- Ca3Sn2O7 (space group Cmc21), (100) surface, ending in O over Ca, from the bulk band edges: HSE valence band maximum below the vacuum level 5.87 eV
- sodium monosilicide (NaSi) (space group C2/c, #15), phosphorus substitutional on silicon, 8f site, fractional coordinates 0.06, 0.2, 0.69: r²SCAN with HSE06 band edges ZPL (h⁺ capture at q = 0) 1.07 eV, reorganisation energy λ for hole capture by a centre of charge 0 0.93 eV, mean energy of the phonons coupled to hole capture by a centre of charge 0 21 meV, S (Huang–Rhys, lower bound) for h⁺ capture at q = 0 43.6, classical energy barrier for hole capture by multiphonon emission at charge 0 0.01 eV
- MnNiP2Sr (space group I-4m2, #119), (001) surface plane, terminated by a half-occupied layer of Sr over P: r²SCAN Δz of surface Sr (positive away from the slab center) -0.41 Å
- cubic calcium metatantalate, (100) surface plane, terminated by a half-occupied layer of CaO2 over O, from the bulk band edges: HSE valence band maximum below the vacuum level 7.94 eV
- molybdenum monophosphide (MoP) (space group I4_1md, #109): r²SCAN nearest-neighbour bond length d(Mo–P) 2.45 Å
- barium tantalum gallium silicate (Ba3Ga3TaSi2O14) (space group P321, #150): r²SCAN calculated min. direct gap 4.62 eV, calculated E_gap with SO coupling 4.50 eV
- cristobalite-type boron orthophosphate (space group I-4, #82), boron self-interstitial: r²SCAN with HSE06 band edges unpaired electron count at charge +3 0.00, unpaired electron count at charge +1 0.00, unpaired electron count at charge 0 1, unpaired electron count at charge -1 0.00, unpaired electron count at charge -2 1, unpaired electron count at charge -3 0.00
- BeGeP2 (space group I-42d), Al on Be's site: HSE (remark: further charges may be stable) (+1/0) charge transition level above the VBM 1.57 eV, (+1/0) charge transition level below the CBM 0.05 eV